Computed values

Compound & Symmetry & System & Functional & Remark & Result \\
\hline
trigonal NiRuF6 & P312 & uniaxial strain ε = -3% along [1-100] & DFT (PBEsol) & - & near-Fermi-level density of states (DOS, window half-width ≈ 0.2 eV) 0.600 states/eV per atom; DOS spin polarization near EF -99.83 %; highest spin magnetic moment among all atomic sites 1.690 Bohr magnetons; E_strain 2.822 meV atom⁻¹; axial stress under uniaxial loading (tensile positive) -2.493 GPa \\
monoclinic Co2Pt2Cu3 & C2/m & - & HSE03 & - & near-Fermi-level density of states (DOS, window half-width ≈ 0.2 eV) 0.339 states/eV per atom; DOS spin polarization near EF -29.29 %; highest spin magnetic moment among all atomic sites 2.319 Bohr magnetons \\
Ti8Rh & I4/mmm & - & DFT (PBEsol) & - & near-Fermi-level density of states (DOS, window half-width ≈ 0.2 eV) 1.706 states/eV per atom \\
monoclinic Mo2As3 & C2/m & uniaxial strain ε = -2% along [001] & hybrid DFT (HSE06) & - & near-Fermi-level density of states (DOS, window half-width ≈ 0.2 eV) 0.286 states/eV per atom \\
tetragonal MgInSnBi & P4mm & - & hybrid DFT (HSE06) & - & near-Fermi-level density of states (DOS, window half-width ≈ 0.2 eV) 0.387 states/eV per atom; average electron speed at the Fermi level 10.78 10⁵ m/s \\
orthorhombic PtCo4Ni3 & Pmm2 & +1% (010) biaxial strain & DFT (PBEsol) & - & near-Fermi-level density of states (DOS, window half-width ≈ 0.2 eV) 1.155 states/eV per atom; DOS spin polarization near EF -70.49 %; highest spin magnetic moment among all atomic sites 1.758 Bohr magnetons; E_strain 2.075 meV atom⁻¹; average in-plane stress (tensile positive) 2.766 GPa \\
La2Co2Pb & R-3m & on the lattice of La2Co2Ge & DFT (r2SCAN) & - & near-Fermi-level density of states (DOS, window half-width ≈ 0.2 eV) 0.868 states/eV per atom \\
Ca4Rh2Au2CN & I4/mmm & on the lattice of Sr4Rh2Au2CN & DFT (r2SCAN) & - & near-Fermi-level density of states (DOS, window half-width ≈ 0.2 eV) 0.296 states/eV per atom; modulus of rigidity (Hill average) 27.20 GPa; Young's modulus (Voigt–Reuss–Hill average) 67.80 GPa; C11 66.01 GPa; C12 11.30 GPa; C13 15.37 GPa \\
orthorhombic Ti6CrSb2 & Amm2 & 9 GPa & DFT (PBEsol) & doubtful: the average over energy may be far from the value at the Fermi level itself, and can even change the other way & near-Fermi-level density of states (DOS, window half-width ≈ 0.2 eV) 1.065 states/eV per atom \\
Lu2FeO4 & I4/mmm & - & DFT (PBEsol) & - & near-Fermi-level density of states (DOS, window half-width ≈ 0.2 eV) 0.287 states/eV per atom; DOS spin polarization near EF -66.31 %; highest spin magnetic moment among all atomic sites 2.224 Bohr magnetons \\
trigonal HgSbAs & P3m1 & - & DFT (PBEsol) & - & near-Fermi-level density of states (DOS, window half-width ≈ 0.2 eV) 0.322 states/eV per atom; average electron speed at the Fermi level 8.790 10⁵ m/s; modulus of rigidity (Hill average) 17.38 GPa; Young's modulus (Voigt–Reuss–Hill average) 45.64 GPa; C11 78.74 GPa; C12 20.58 GPa \\
tetragonal Sc3Mn2Ag & P4/mmm & - & PBEsol+SOC & - & near-Fermi-level density of states (DOS, window half-width ≈ 0.2 eV) 1.158 states/eV per atom; highest spin magnetic moment among all atomic sites 1.908 Bohr magnetons; largest single-atom μ_orb (magnitude) 0.014 Bohr magnetons \\
BaCa2Sn & Cmcm & - & r2SCAN+D3(BJ)-ATM+SOC & - & near-Fermi-level density of states (DOS, window half-width ≈ 0.2 eV) 0.332 states/eV per atom \\
cubic Mo4CoRh & F-43m & constrained to the Cr4CoRh lattice & hybrid DFT (HSE06) & - & near-Fermi-level density of states (DOS, window half-width ≈ 0.2 eV) 0.454 states/eV per atom \\
rhombohedral Sc2InSe & R-3m & [11-20] axis strained by +3%, remaining dimensions unchanged & DFT (r2SCAN) & - & near-Fermi-level density of states (DOS, window half-width ≈ 0.2 eV) 0.539 states/eV per atom; average electron speed at the Fermi level 3.980 10⁵ m/s; E_strain 6.895 meV atom⁻¹; axial stress under uniaxial loading (tensile positive) 3.247 GPa \\
InTe & Fm-3m & +1.2% uniaxial strain along [111] & hybrid DFT (HSE06) & - & near-Fermi-level density of states (DOS, window half-width ≈ 0.2 eV) 0.440 states/eV per atom; average electron speed at the Fermi level 10.41 10⁵ m/s \\
orthorhombic Y4PtGa3 & Imm2 & - & mBEEF & - & near-Fermi-level density of states (DOS, window half-width ≈ 0.2 eV) 0.644 states/eV per atom \\
cubic ZrFeRhTl & F-43m & - & PBEsol+SOC & - & near-Fermi-level density of states (DOS, window half-width ≈ 0.2 eV) 0.319 states/eV per atom; average electron speed at the Fermi level 2.552 10⁵ m/s \\
tetragonal Hf2CrZn & P4/mmm & - & WC & - & near-Fermi-level density of states (DOS, window half-width ≈ 0.2 eV) 1.023 states/eV per atom; average electron speed at the Fermi level 2.956 10⁵ m/s \\
tetragonal PbSnZnSe3 & I4mm & - & DFT (PBEsol) & - & near-Fermi-level density of states (DOS, window half-width ≈ 0.2 eV) 0.118 states/eV per atom \\
orthorhombic Sc2MnCuAl4 & Amm2 & - & DFT (PBEsol) & - & near-Fermi-level density of states (DOS, window half-width ≈ 0.2 eV) 0.662 states/eV per atom; DOS spin polarization near EF -28.11 %; highest spin magnetic moment among all atomic sites 1.992 Bohr magnetons \\
trigonal HfNbPtS6 & P3m1 & uniaxial strain ε = +2% along [11-20] & HSE06+D3(BJ) & - & near-Fermi-level density of states (DOS, window half-width ≈ 0.2 eV) 0.183 states/eV per atom \\
SrTi2ZrO6 & P4/mmm & - & TPSS & - & near-Fermi-level density of states (DOS, window half-width ≈ 0.2 eV) 0.491 states/eV per atom \\
orthorhombic ZrNiAs & Cmcm & -1.6% (001) biaxial strain & r2SCAN+D3(BJ) & - & near-Fermi-level density of states (DOS, window half-width ≈ 0.2 eV) 0.626 states/eV per atom; E_strain 5.186 meV atom⁻¹; average in-plane stress (tensile positive) -3.162 GPa \\